Formula  Symmetry  Method  Result
iron aluminum silicide (FeAlSi)  No. 12  r²SCAN  electronic density of states near the Fermi level (within about 0.2 eV) 0.717 states/eV per atom
intermetallic Ir2AgRu4  No. 44  GGA-PBEsol  volume per atom 14.0 Å³ per atom